Calculated properties

Al2Ir3V [P4/mmm, no. 123] was studied in r2SCAN, where its minimum Ir–Al interatomic distance equals 2.58 angstrom and its minimum V–Ir interatomic distance equals 2.68 angstrom.
Within r2SCAN, InMn8Zr3 [P3m1, no. 156] is found to have a smallest manganese–manganese separation d_min of 2.55 angstrom, a minimum Zr–Mn interatomic distance of 2.98 angstrom, a smallest zirconium–zirconium separation d_min of 2.98 angstrom and a minimum Mn–In interatomic distance of 3.00 angstrom.